compound & case & theory & remark & result \\
\hline
Si(100) (2×1) reconstructed surface with every dimer atom capped by one H & reaction Si-H* + Hf(OiPr)4 → Si-OiPr* + HfH(OiPr)3 (Hf(OiPr)4 = tetraisopropoxohafnium), 2.36 nm² cell & rev-vdW-DF2//r2SCAN+rVV10 & not checked against measurements & reaction energy (from the separated reactants to the adsorbed products) -0.36 eV; reaction energy (from the separated reactants to the separated products) 0.62 eV; desorption energy of the gaseous product 0.99 eV \\
a-HfO$_2$ (F coverage: 6.7 nm⁻²) & reaction [C4H9S]* + Ru(tmm)(CO)3 → [C4H9S]Ru(tmm)(CO)2* + CO (Ru(tmm)(CO)3 = tricarbonyl(trimethylenemethane)ruthenium) at a full inhibitor layer of butanethiol (bound by BuSH + F* → C4H9S* + HF; 4.2 per nm²), 1.19 nm² cell & HSE06-D3(BJ)//r2SCAN+rVV10 & not checked against measurements; one patch of a glass that a learned potential made; the slab has a lower form & reaction energy (from the separated reactants to the adsorbed products) 1.22 eV; reaction energy (from the separated reactants to the separated products) 1.40 eV \\
amorphous MoO$_3$ with an OH density of 4.1 nm⁻², as a model of native Mo oxide & reaction O-H* + Ru(EtCp)2 → O-Ru(EtCp)* + EtCpH (Ru(EtCp)2 = bis(ethylcyclopentadienyl)ruthenium) at a full inhibitor layer of butylphosphonic acid (bound by BuPO3H2 + OH* → PC4H10O3* + H2O; 3.4 per nm²), less one molecule per cell,, 1.46 nm² cell & HSE06-D3(BJ)//r2SCAN+rVV10 & not checked against measurements; its electronic state is in doubt; one patch of a glass that a learned potential made; the reference layer relaxed to a lower form & reaction energy (from the separated reactants to the separated products) 1.20 eV \\
amorphous WO3 with 4.1 OH per nm² (a model of tungsten's native oxide), carrying the product of Mo(PhEt)2 → Mo(PhEt)* + PhEt & reaction Mo(PhEt)* + H2 → MoH(PhEt)* + H* (with that H on an atom that held the fragment), 1.46 nm² cell & r2SCAN+rVV10 & not checked against measurements; one patch of a glass that a learned potential made; the path runs on past a lower product; the precursor's own reaction is doubtful & reaction energy (from the separated reactants to the adsorbed products) 0.25 eV \\
bare W(110) & reaction WOCl4 → WOCl4* (between the inhibitors) at a full inhibitor layer of butanethiol (bound by BuSH → C4H9S* + ½ H2; 6.1 per nm²), less one molecule per cell,, 1.48 nm² cell & r2SCAN+rVV10 & not checked against measurements; the inhibitors move aside, over an unknown barrier; the reference layer relaxed to a lower form & reaction energy (from the separated reactants to the adsorbed products) -3.04 eV \\
bare TaN(100), cubic phase, distorted & reaction MoCl5 → MoCl4* + Cl* at a full inhibitor layer of butylphosphonic acid (bound by BuPO3H2 → PC4H10O3* + ½ H2; 5.2 per nm²), less one molecule per cell,, 1.54 nm² cell & r2SCAN+rVV10 & not checked against measurements; the ideal slab's distortion is peculiar to this cell; the reference layer relaxed to a lower form & reaction energy (from the separated reactants to the adsorbed products) -2.88 eV \\
β-Si$_3$N$_4$(0001) with Si-H and NH surface densities of 6.0 and 6.0 nm⁻² & reaction N-H* + Ru(EtCp)2 → N-Ru(EtCp)* + EtCpH (Ru(EtCp)2 = bis(ethylcyclopentadienyl)ruthenium), 1.50 nm² cell & rev-vdW-DF2//r2SCAN+rVV10 & not checked against measurements; the gaseous product is hardly bound there & reaction energy (from the separated reactants to the adsorbed products) 1.93 eV \\
pristine (100) surface of TiN & reaction Mo(CO)6 → Mo(CO)5* + CO* at a full inhibitor layer of 1,3-dimethylimidazol-2-ylidene (bound by IMe → C5H7N2* + ½ H2; 3.4 per nm²), 1.78 nm² cell & optB88-vdW//r2SCAN+rVV10 & not checked against measurements; a product has no bond to the surface, and might desorb; its electronic state is in doubt & reaction energy (from the separated reactants to the adsorbed products) -0.89 eV \\
bare Ru(0001) surface & reaction [C4H9S]* + TaCl5 → Cl* + [C4H9S]TaCl4 at a full inhibitor layer of butanethiol (bound by BuSH → C4H9S* + ½ H2; 5.7 per nm²), 1.57 nm² cell & rev-vdW-DF2//r2SCAN+rVV10 & not checked against measurements & reaction energy (from the separated reactants to the separated products) 1.80 eV \\
AlN(0001), with NH2 on three in four of the top Al atoms and NH3 on the rest, carrying the product of Ru(chd)(CO)3 → Ru(chd)(CO)2* + CO & reaction Ru(chd)(CO)2* + H2 → Ru(chd)(CO)2(H2) (which leaves the surface), 1.00 nm² cell & HSE06-D3(BJ)//r2SCAN+rVV10 & not checked against measurements; the gaseous product is hardly bound there; the polar slab has an unscreened field; the surface rearranged as it relaxed & reaction energy (from the separated reactants to the adsorbed products) -0.01 eV \\
bare Cu(111) surface & reaction [C3H2N2]H* + Ru(EtCp)2 → [C3H2N2]Ru(EtCp)* + EtCpH (Ru(EtCp)2 = bis(ethylcyclopentadienyl)ruthenium) at a full inhibitor layer of imidazole (bound by imidazole → C3H3N2* + ½ H2; 6.1 per nm²), less one molecule per cell,, 1.48 nm² cell & r2SCAN+rVV10 & not checked against measurements; a spectator ligand has slipped on or left its metal & reaction energy (from the separated reactants to the adsorbed products) 2.76 eV \\
α-cristobalite SiO2(101) with 4.9 Cl per nm² & reaction Mo(PhEt)2 → Mo(PhEt)* + PhEt (Mo(PhEt)2 = bis(ethylbenzene)molybdenum), 1.63 nm² cell & HSE06-D3(BJ)//r2SCAN+rVV10 & not checked against measurements & reaction energy (from the separated reactants to the separated products) 2.14 eV \\